DFT results

r2SCAN+rVV10 predicts that monoclinic K3YNp2Te6 (#12) has an energy offset ΔE to the next same-spin valence band of 0.10 eV. r2SCAN+U gives Li5Mn6O12 (P1) an energy offset ΔE to the next same-spin valence band of 0.04 eV. r2SCAN+rVV10 predicts that monoclinic Rb2AgHg2Cl8 (#12) has an energy offset ΔE to the next same-spin valence band of 0.99 eV. r2SCAN+rVV10 predicts that C5H11CuNO7S (P21) has an energy offset ΔE to the next same-spin valence band of 0.00 eV. r2SCAN predicts that tetragonal Gd2Pd2O5 (#84) has an energy offset ΔE to the next same-spin valence band of 0.05 eV. r2SCAN+rVV10 predicts that trigonal KNaRuCl6 (#163) has an energy offset ΔE to the next same-spin valence band of 0.00 eV. r2SCAN+U+rVV10 predicts that rhombohedral K3VBr6 (#167) has an energy offset ΔE to the next same-spin valence band of 0.00 eV. r2SCAN+U gives tetragonal Ba2UF8 (#139) an energy offset ΔE to the next same-spin valence band of 0.05 eV.